Computed values

vdW-DF2 gives a 2D sheet of Mo$_{3}$S$_{5}$Te (biaxial strain ε$_{∥}$ = +2%) (remark: doubtful) an electron affinity of 4.59 eV.
DFT (PBE) gives AlIn$_{5}$P$_{6}$ (P3m1, No. 156) a lattice constant a of 4.158 Å, a lattice constant c of 20.38 Å, a density of 4.282 g/cm³ and a mean distance to the nearest neighbour of 2.524 Å.